First-principles data

* Nb₄Cr (space group I4/m): PET-OMat-S (machine-learned potential) softest optical mode frequency at q = 0 (negative if unstable) 131.7 cm⁻¹